formula  symmetry  case  method  result
Ir5Mn  C2/m, monoclinic  elements: metals  r2SCAN  energy of the cheapest swap of two unlike atoms -0.11 eV
In5Mg3  I4/mmm, tetragonal  -  r2SCAN+rVV10  energy of formation -0.10 eV/atom
GaV2C MAX phase  -  gallium self-interstitial (Ga_{i})  r2SCAN  binding energy of one added Ga atom -2.53 eV; volume that one added Ga atom takes up 15.0 Å³; change of the cell's net moment with one Ga atom added 0.00 μB
Ga2Se5  C2/m, monoclinic  -  r2SCAN+rVV10  density 5.10 g/cm³; energy above competing phases 33 meV/atom; cohesive energy 3.26 eV/atom
CdSiN2  Pna21, orthorhombic  neutral nitrogen vacancy (V_{N})  r2SCAN with the RPA's correction  energy of a vacancy of N with the RPA's correction 4.16 eV
FeBi7Sb24Se48  Cm, monoclinic  -  r2SCAN+rVV10  density 6.04 g/cm³; energy above competing phases 35 meV/atom; cohesive energy 3.03 eV/atom; states at Fermi level 0.00 per eV per atom
CdKAs  P4/nmm, tetragonal  (001) facet  r2SCAN  surface energy 0.16 J/m2
Sc2Cu2Ba4O9  Pmmm, orthorhombic  (001) facet  r2SCAN  surface energy 0.84 J/m2
TaTl3Se2S2  Fmm2, orthorhombic  -  r2SCAN  energy of formation -0.77 eV/atom
GaZn3Zr2  Fmmm, orthorhombic  -  RPBE  adsorption energy of C by RPBE 1.46 eV
Ta4HfBa3O15  Pc, monoclinic  -  r2SCAN+rVV10  electrons' distance to the next band at their edge 0.05 eV; holes' least distance to the next band, among the states near their edge 0.00 eV; hole mass in the lightest direction 1.23 mₑ; distance from the holes' edge to the other spin's 0.00 eV; holes' distance to the next band at their edge 0.01 eV
Ta3Bi2S6  P63/mcm, hexagonal  -  r2SCAN+rVV10  energy of formation -1.03 eV/atom